compound & symmetry & case & theory & remark & result & measured \\
\hline
K2SrH2Br2 & P4/mmm & at 4 GPa & HSE06@PBE & - & theoretical band gap E$_{g}$ 3.86 eV & - \\
Cs$_{4}$SeS$_{4}$ & P$\bar{4}$3m, No. 215 & - & PBEsol+D3(BJ) & - & volume per atom 34.9 Å³/atom & - \\
AuCuI$_{2}$ & R3m, No. 160 & - & DFT-PBEsol & doubtful: the gap is so narrow that the bands may be inverted & effective mass of electrons 0.05 m₀ & - \\
CdZn$_{5}$S$_{3}$Se$_{3}$ & Cm, No. 8 & biaxially strained by -1.5% in the (001) plane & DFT-PBE & - & effective mass of electrons 0.13 m₀ & - \\
Na$_{2}$SrGeS$_{4}$ & I$\bar{4}$2m, No. 121 & uniaxially strained by +1.5% along [001] & DFT-r2SCAN & - & lattice parameter a 7.121 Å; lattice parameter c 7.622 Å; density 2.874 g cm⁻³; ⟨d$_{NN}$⟩ 2.452 Å; minimum first-shell distance around Ge 2.222 Å; distance from germanium to the furthest atom in its first coordination sphere 2.222 Å & unstrained Na2SrGeS4 (trigonal, R3c): density = 2.998 g/cm³ (calculated from lattice parameters) \\
Cd$_{2}$HgTe$_{3}$ & I$\bar{4}$m2, No. 119 & -2.4% biaxial strain in (001), no Poisson relaxation & DFT-PBEsol & without LO-TO splitting & highest optical phonon frequency at Γ 160 1/cm & - \\
Sr$_{2}$HfSnO$_{6}$ & P4/mbm, No. 127 & - & DFT-r2SCAN & - & relative energy E$_{rel}$ (reference: I4/m ordering) 7.280 meV/atom & - \\
Mo$_{2}$SSe$_{3}$ & P$\bar{6}$m2, No. 187 & -1.5% biaxial strain in (0001), no Poisson relaxation & GFN1-xTB (tight binding) & doubtful: it relaxed to a cell whose proportions differ from the given one's by over 8% & m$_{h}$* (harmonic average over directions) 1.490 m₀; E$_{strain}$ 4.430 meV/atom; mean in-plane stress σ$_{∥}$ (positive = tensile) -2.525 GPa & - \\
Y3AlP4 & Pm-3m & - & DFT-PBEsol & - & heat of formation -1.20 eV atom⁻¹ & - \\
Sn$_{3}$GeSi & R3m, No. 160 & biaxially strained by -1% in the (0001) plane & DFT-PBE & doubtful & E$_{strain}$ 1.922 meV/atom & - \\
IrPd$_{3}$ & P$\bar{6}$m2, No. 187 & - & LAK & - & total density of states (TDOS) at E$_{F}$ 1.669 states/eV per atom & - \\
Ag$_{2}$TaNbO$_{6}$ & R$\bar{3}$, No. 148 & - & DFT-PBE & - & m$_{h}$* (harmonic average over directions) 1.804 m₀ & - \\
Cs$_{3}$P & Fm$\bar{3}$m, No. 225 & at 2 GPa & PBE+D3(BJ) & - & Hill shear modulus 7.18 GPa; Young's modulus (Voigt–Reuss–Hill average) 19.60 GPa; C$_{11}$ 25.83 GPa; C$_{12}$ 23.28 GPa; C$_{44}$ 18.27 GPa & - \\
MnCoNi & P3m1, No. 156 & - & PET-OMat-S (machine-learned potential) & - & C$_{44}$ 90.24 GPa; ν$_{H}$ 0.114; longitudinal sound velocity v$_{l}$ (polycrystalline) 5.160 km s⁻¹; transverse sound velocity v$_{t}$ of the polycrystalline aggregate 3.407 km s⁻¹; Debye temperature Θ$_{D}$ from the average sound velocity 504.7 K & - \\
Chevrel-phase NaMo$_{6}$Se$_{8}$ & - & at 4 GPa & DFT-PBEsol & - & volumetric strain -6.023 % & - \\
Hg$_{3}$S$_{2}$Se & C2, No. 5 & - & r2SCAN+rVV10 & - & effective mass of electrons 0.60 m₀ & - \\
La2RuAlO6 & Fm-3m & - & DFT (LDA) & - & average DOS within approximately ±0.2 eV of the Fermi level 0.416 states/eV per atom & - \\
Rh$_{5}$B$_{4}$ & P6$_{3}$/mmc, No. 194 & - & RPBE & - & average DOS within approximately ±0.4 eV of the Fermi level 0.324 states/eV per atom & - \\
Mn$_{4}$InGaO$_{7}$ & P6$_{3}$/mmc, No. 194 & - & PBE+U & - & lattice parameter a 3.439 Å; lattice parameter c 33.91 Å & - \\
GeY2O4 & I4/mmm & - & MACE-MPA-0 (machine-learned potential) & - & volume per atom 13.4 Å³/atom & - \\
Zn$_{2}$SSe & P6$_{3}$mc, No. 186 & - & DFT-PBEsol & - & volume per atom 20.8 Å³/atom & - \\
ScAg$_{2}$ & I4/mmm, No. 139 & uniaxially strained by +0.5% along [110] & DFT-PBE & - & volume per atom 19.1 Å³/atom & - \\
SiGe & I$\bar{4}$m2, No. 119 & - & PET-OMat-S (machine-learned potential) & - & volume per atom 17.4 Å³/atom & - \\
pyrite-type FeTe$_{2}$ & - & - & rev-vdW-DF2 & - & total-energy difference E − E_Pnnm 36.43 meV/atom & - \\
PbCaNbSnO6 & F-43m & - & DFT-PBEsol & - & theoretical band gap E$_{g}$ 0.00 eV & - \\
Ta$_{2}$NbMoC$_{4}$ & C2/m, No. 12 & biaxially strained by -0.75% in the (100) plane & MACE-MPA-0 (machine-learned potential) & - & volume per atom 11.0 Å³/atom & - \\
Bi$_{2}$AlFeO$_{6}$ & R3, No. 146 & uniaxially strained by +3% along [0001] & mBJ & not the ground state & theoretical band gap E$_{g}$ 2.27 eV & - \\
C & Fd$\bar{3}$m, No. 227 & - & GFN1-xTB (tight binding) & - & theoretical E$_{g}$^dir 6.040 eV & smallest direct gap = 7.4 eV (diamond, 298 K) \\
MgZnO2 & P4mm & +0.75% uniaxial strain along [001] & DFT-PBEsol & - & lowest zone-center optical phonon frequency (negative if imaginary) 97.98 1/cm; one-third of the trace of the high-frequency dielectric tensor 4.214; n$_{avg}$ (long-wavelength limit, mean over directions) 2.053; n$_{e}$ − n$_{o}$ -0.028 & - \\
Mg$_{4}$As$_{2}$O$_{9}$ & P$\bar{3}$c1, No. 165 & -3.6% biaxial strain in (0001), no Poisson relaxation & DFT-PBE & - & ⟨d$_{NN}$⟩ 1.866 Å; minimum first-shell distance around Mg 1.970 Å; distance from magnesium to the furthest atom in its first coordination sphere 2.150 Å & - \\
VWO$_{5}$ & Pmn2$_{1}$, No. 31 & - & SevenNet-l3i5 (machine-learned potential) & - & K$_{0}$ 133 GPa & - \\
W$_{2}$SSe$_{3}$ & - & sheet, -0.8% in-plane uniaxial strain perpendicular to the shortest lattice vector & HSE06@PBE & doubtful & VBM depth below vacuum 5.54 eV & - \\